SrRh5P2 (space group Immm, #71) by vdW-DF3-opt2 → volume 15.8 Å³/atom
Ba2MnO4 (space group I4/mmm), (100) surface, 9.8 Å film by HSE06 (remark: not the ground state) → density of states within about 0.2 eV of the Fermi level 0.054 states/eV per atom, spin polarisation near the Fermi level -20.53 %, largest spin moment on one atom 3.151 μB
Rb2KRhF6(1 1 0) (space group Fm-3m, #225), film thickness 12.6 Å by HISS → ionization energy 7.00 eV
YFe2O6 (space group P-31m, #162) by SevenNet-l3i5 (machine-learned potential) → bulk modulus 65 GPa
RbLuO2(11-20) (space group P63/mmc, #194), film thickness 5.1 Å by MACE-MPA-0 (machine-learned potential) → surface energy 1.02 J/m2
Cu3AgZn2Si2S8 (space group P1) by PET-OMat-S+D3(BJ) (machine-learned potential) → energy of formation -0.60 eV/atom
Ir8Cu(1 1 0) (space group I4/mmm, #139), film thickness 11.4 Å by HSE06 (remark: doubtful: it includes the strain energy of another functional's geometry) → surface energy 3.23 J/m2
Ba2GaNbO6 (space group P4/mmm, #123), substitutional N impurity at the O site (NO) (next to 1 Ga and 1 Nb), 1 of 24 replaced by r2SCAN → lattice constant a 4.036 Å, lattice constant c 8.186 Å, mean distance from the doped site to its 2 nearest neighbours 2.009 Å, change in volume per atom 0.396 %
Cs2La2SnPbF12 (space group P3, #143) by PET-MAD-S 1.6 (machine-learned potential) → volume 17.5 Å³/atom
LaRh2Zn5(0 1 0) (space group Immm, #71), film thickness 7.5 Å by HSEsol → density of states within about 0.2 eV of the Fermi level 0.391 states/eV per atom
WCoPt(1 1 0) (space group Imm2, #44), film thickness 10.9 Å by PBEsol → work function 5.22 eV
Y2Ir3AuSi4 (space group C222, #21), neutral Si monovacancy (VSi) (site 2 of 3), 40-atom cell, chemical potentials of the pure elements by HSE06 (remark: doubtful: it includes the strain energy of another functional's geometry) → defect formation energy 2.30 eV